## m-HfO₂(001), bare and reconstructed, then with O replaced by 2 Cl at 0.9 per nm², recoil ejection of Cl from the surface, outermost Cl coordinated to 1 Hf of the surface, one run after a 6.837 eV kick straight out along the normal, lateral cell area 1.06 nm², 0 K
r2SCAN molecular dynamics results
remark: the fragment may still share charge with the slab where its flight was stopped
kinetic energy of the Cl along the normal (at 8.82 fs): 6.09 eV
kinetic energy of the Cl along the normal (at 18.62 fs): 4.84 eV
kinetic energy of the Cl along the normal (at 27.73 fs): 3.90 eV
kinetic energy of the Cl along the normal (at 39.95 fs): 3.01 eV
kinetic energy of the Cl along the normal (at 53.72 fs): 2.35 eV
kinetic energy of the Cl along the normal (at 69.08 fs): 1.88 eV